According to r2SCAN meta-GGA, Mg4SnGe in R-3m (at 600 K) has a lattice thermal conductivity κL of an individual 100 nm crystallite along the a axis of 2.4 W/m-K, a κL along b in a single 100 nm grain of 2.4 W/m-K and an intragrain lattice thermal conductivity along c for a grain size of 100 nm of 2.0 W/m-K.
According to r2SCAN meta-GGA, GaLaOS2 in Pca2_1 (600 K) has a lattice thermal conductivity κL of an individual 100 nm crystallite along the a axis of 2.2 W/m-K, a κL along b in a single 100 nm grain of 0.93 W/m-K and an intragrain lattice thermal conductivity along c for a grain size of 100 nm of 2.7 W/m-K.
According to r2SCAN meta-GGA, hafnium disulfide (HfS2) in P2_1/m (600 K) has a lattice thermal conductivity κL of an individual 100 nm crystallite along the a axis of 2.0 W/m-K, a κL along b in a single 100 nm grain of 3.3 W/m-K and an intragrain lattice thermal conductivity along c for a grain size of 100 nm of 3.6 W/m-K.
According to r2SCAN meta-GGA, IrAlYO6 in P-31c (300 K) has a lattice thermal conductivity κL of an individual 100 nm crystallite along the a axis of 6.1 W/m-K, a κL along b in a single 100 nm grain of 6.1 W/m-K and an intragrain lattice thermal conductivity along c for a grain size of 100 nm of 4.5 W/m-K.